First-principles data

Crystal; System; Method; Remark; Result
O2 adsorbed on the clean α-Al2O3(1-102) surface; molecular adsorption, coverage 0.82 nm⁻²; rev-vdW-DF2//r2SCAN+rVV10; not checked against measurements; adsorption energy (negative if bound) -0.22 eV
monoclinic HfO2(001) slab supported on non-crystalline SiO2; "Si atom (bonded to 4 O at 1.58 to 1.80 Å; 3.1 Å from the defect's centre; 3.8 Å into the amorphous SiO2 from the interface) at an O vacancy (charge +2; 2.0 Å into the amorphous SiO2 from the interface) in a stack"; PBEsol ΔSCF on HSE06 geometries; "atoms' shifts narrowly missed their lab check; one small model of the interface; atoms move off their sites; the frozen core made Si's shifts 12% too large in test molecules"; "core-level Si 2p binding-energy shift (relative to the same atom without the defect) 1.79 eV; initial-state part of the Si 2p shift (relative to the same atom without the defect) 1.80 eV; final-state (screening) part of the Si 2p shift (relative to the same atom without the defect) -0.01 eV"
α-cristobalite SiO2(101) slab bearing 4.9 single silanols (≡Si-OH) per square nanometer of surface; "band of the O-H stretch of OH bonded to Ru and Si (one mode per cell) at the reacting site before the step O-Ru(EtCp)* + N2H4 → O-Ru(NHNH2)* + EtCpH (earlier: Ru(EtCp)(dmpd) binds at O-H and loses dmpd as Hdmpd; dmpd = 2,4-dimethylpentadienyl), computational cell 1.6 nm² in area"; GGA-PBEsol; another conformer than in r2SCAN+rVV10; mean length of the stretching bonds 0.984 Å
Sb(N(CH3)2)3 + SiH4 → Sb(N(CH3)2)2(SiH3) + HN(CH3)2 (silylation, gas phase); -; transition-state theory with Eckart tunneling on ωB97M-V//ωB97X-D3(BJ); not checked against measurements; "log10 of the rate constant in cm³ molecule⁻¹ s⁻¹ (100 °C, high-pressure limit) -30.0; log10 of the rate constant in cm³ molecule⁻¹ s⁻¹ (200 °C, high-pressure limit) -26.3; log10 of the rate constant in cm³ molecule⁻¹ s⁻¹ (300 °C, high-pressure limit) -23.9; log10 of the rate constant in cm³ molecule⁻¹ s⁻¹ (400 °C, high-pressure limit) -22.2"